Computed values

B4Ge in No. 166 by r2SCAN+SOC => average DOS within approximately ±0.4 eV of the Fermi level 0.045 states/eV per atom
C5Si7 in Cm by RPBE => average DOS within approximately ±0.4 eV of the Fermi level 0.165 states/eV per atom